When CuCr₂(P₂O₇)₂ (space group P2₁/c) is calculated with r2SCAN+U, the elastic stiffness C46 is 13.3 GPa.
We ran r2SCAN+rVV10 on TlSrVS₄ (space group P2₁/m) and found that its elastic stiffness C11 is 39.9 GPa, its elastic stiffness C12 is 14.9 GPa, its elastic stiffness C13 is 21.8 GPa, its elastic stiffness C22 is 49.6 GPa, its elastic stiffness C23 is 15.1 GPa and its elastic stiffness C33 is 42.4 GPa.
We ran r²SCAN on Sc₁₁Nb₃O₂₄ (space group P1) and found that its elastic stiffness C45 is -8.8 GPa, its elastic stiffness C46 is 2.9 GPa and its elastic stiffness C56 is -3.9 GPa.
When Bi₆ScNb₃O₁₈ (space group P1) is calculated with r²SCAN, the elastic stiffness C11 is 164 GPa, the elastic stiffness C12 is 19.8 GPa, the elastic stiffness C13 is 52.9 GPa, the elastic stiffness C22 is 139 GPa, the elastic stiffness C23 is 35.9 GPa and the elastic stiffness C33 is 105 GPa.
We ran r2SCAN+rVV10 on C₁₀H₁₀N₄O (space group Cc) and found that its elastic stiffness C44 is 6.9 GPa, its elastic stiffness C55 is 3.3 GPa, its elastic stiffness C66 is 5.7 GPa, its elastic stiffness C15 is -1.9 GPa, its elastic stiffness C25 is 1.3 GPa and its elastic stiffness C35 is -3.1 GPa.
We ran r²SCAN on Cu₃Te₂Se (space group Imm2) and found that its elastic stiffness C44 is 16.5 GPa, its elastic stiffness C55 is 18.6 GPa and its elastic stiffness C66 is 6.4 GPa.
We ran r²SCAN on MgZrCoIr (space group F-43m) and found that its elastic stiffness C11 is 211 GPa, its elastic stiffness C12 is 114 GPa and its elastic stiffness C44 is 80.5 GPa.
When ScInTeO₆ (space group P-31c) is calculated with r²SCAN, the elastic stiffness C11 is 303 GPa, the elastic stiffness C12 is 140 GPa, the elastic stiffness C13 is 107 GPa, the elastic stiffness C33 is 195 GPa, the elastic stiffness C44 is 78.8 GPa and the elastic stiffness C15 is 0.1 GPa.
When MgPt₉Zn₂ (space group P4/mmm) is calculated with r²SCAN, the elastic stiffness C11 is 291 GPa, the elastic stiffness C12 is 190 GPa, the elastic stiffness C13 is 191 GPa, the elastic stiffness C33 is 294 GPa, the elastic stiffness C44 is 106 GPa and the elastic stiffness C66 is 105 GPa.
We ran r²SCAN on antiperovskite Mg₃AsN (space group Pm-3m) and found that its elastic stiffness C11 is 192 GPa, its elastic stiffness C12 is 47.0 GPa and its elastic stiffness C44 is 86.2 GPa.
When Sc4CTe2Se (space group P2/m) is calculated with r²SCAN, the elastic stiffness C44 is 64.1 GPa, the elastic stiffness C55 is 47.6 GPa, the elastic stiffness C66 is 62.8 GPa, the elastic stiffness C15 is 0.5 GPa, the elastic stiffness C25 is 11.7 GPa and the elastic stiffness C35 is -2.8 GPa.
We ran r2SCAN+rVV10 on C12H7Br3O (space group P-1) and found that its elastic stiffness C11 is 13.6 GPa, its elastic stiffness C12 is 11.0 GPa, its elastic stiffness C13 is 8.5 GPa, its elastic stiffness C22 is 13.3 GPa, its elastic stiffness C23 is 7.1 GPa and its elastic stiffness C33 is 17.5 GPa.
We ran r2SCAN+U+rVV10 on V₂Te₂O₇F₂ (space group P-1) and found that its elastic stiffness C45 is -6.9 GPa, its elastic stiffness C46 is 2.8 GPa and its elastic stiffness C56 is -7.3 GPa.
When FeCo₆Si₃ (space group P2₁/m) is calculated with r²SCAN, the elastic stiffness C46 is 36.8 GPa.
When PuO(AsO₄) (space group C2/c) is calculated with r²SCAN, the elastic stiffness C46 is 3.0 GPa.
We ran r2SCAN+rVV10 on LiBiI₄ (space group P2/m) and found that its elastic stiffness C11 is 31.2 GPa, its elastic stiffness C12 is 10.0 GPa, its elastic stiffness C13 is 6.5 GPa, its elastic stiffness C22 is 35.5 GPa, its elastic stiffness C23 is 7.9 GPa and its elastic stiffness C33 is 21.4 GPa.